First-principles data

PBE gives Li2AgF4 [C2/c] a cell parameter a of 11.22 angstrom, a b of 5.947 angstrom, a lattice parameter c of 5.095 angstrom and a β (conventional cell) of 106.1 deg. r2SCAN+D3(BJ) predicts that a Bi_Pt center (site 2 of 3) in Pt3TeSe5 [P3m1] (sublattice concentration 1/12) has a cell parameter a of 3.812 angstrom, a lattice parameter c of 15.74 angstrom, an average bond length at the dopant site (6 nearest neighbors) of 2.820 angstrom and a volumetric strain based on volume per atom of 2.720 %. PBEsol gives AgLiCl2 [R-3m] a cell parameter a of 3.721 angstrom, a lattice parameter c of 18.46 angstrom, a calculated density of 4.179 g/cm^3, a mean nearest-neighbour distance of 2.608 angstrom and a closest atom–atom distance of 2.571 angstrom. PBEsol predicts that a C_N center (site 1 of 3) in SrSi6N8 [Imm2] (doped with 12.5% carbon) has a cell parameter a of 7.791 angstrom, a b of 9.522 angstrom, a lattice parameter c of 4.842 angstrom, an average bond length at the dopant site (2 nearest neighbors) of 1.790 angstrom and a volumetric strain based on volume per atom of 1.728 %.